Computed values

Compound; System; Functional; Remark; Result
(111) surface of silicon with every outermost atom terminated by a single hydrogen atom; "etch step (*Si)SiBr3 + HBr(g) → *SiH + SiBr4(g) (HBr breaking the last Si-Si back bond; once the site has reacted with 2 HBr), 1.15 nm² surface cell"; r2SCAN+rVV10; its k-points omit Γ, so the gap may be too wide; "highest occupied orbital energy of the initial slab on the absolute vacuum scale -5.42 eV; lowest unoccupied level of the slab relative to the vacuum level before reaction -3.93 eV"
a shorted capacitor of polar (Pca21) Hf0.5Zr0.5O2 (111) between Ir(111) electrodes; 6 cation planes thick, ordered alloy, fcc Ir strained to fit the film, abrupt single-domain model, polarization counted from cubic fluorite, with 1/2 O added for each outermost cation at its top interface, polarized toward the top interface; r2SCAN+rVV10; not checked against measurements; internal electric field along the film normal (positive along the polarization) 3.0 MV/cm
Cl_O defect in a-In-Ga-Zn-O with a cation ratio of In:Ga:Zn = 5:1:3; site-averaged; HSE06; "a learned potential made the glass; not checked against measurements; the sites that gave a value needn't be typical; some of the neutral vacancies are shallow in r2SCAN, and may ionise in a larger cell"; Fermi level, counted upwards from the conduction band minimum, at which the ion takes two electrons and parts into a neutral O vacancy and a distant ion (charge +1) 0.58 eV
amorphous oxide of In and Ga in the atomic ratio 1:2; "Ga atom (bonded to 4 O; to 5 O without the defect; 3.05 Å from the defect) at interstitial H (charge -1; as a hydroxyl; nearest metals In at 2.5 Å, In at 2.5 Å, In at 2.5 Å, Ga at 2.9 Å and Ga at 3.1 Å)"; HSE06 on r2SCAN geometries; "such values missed their lab check; a learned potential made the glass; metals trap two of the electrons, and in HSE06 such forms are almost never as stable as charge +1; includes a lasting rearrangement of the glass"; ⁷¹Ga quadrupole coupling constant (C_Q) 20.3 MHz